According to HSE, a defect pair of a carbon atom occupying an oxygen lattice site and a carbon atom occupying an oxygen lattice site in polar orthorhombic hafnium(IV) oxide (space group Pca2₁, #29) (most favourable atomic arrangement for each defect charge) (remark: the supercell may bias an open shell's anisotropy; not checked against measurements) has a biaxial strain coefficient of the formation energy ((001) plane, tensile strain positive) in charge state +1, Fermi energy at the valence-band maximum of -332 meV/% and a formation energy strain slope, uniaxial tension ∥ [100], q = +1, E_F − E_VBM = 0 of -136 meV/%.